Computed values

r²SCAN+rVV10 gives Sr2ZnBi2 (Cmc21) a shortest Zn–Bi bond length of 2.83 Å and a shortest Sr–Bi bond length of 3.28 Å.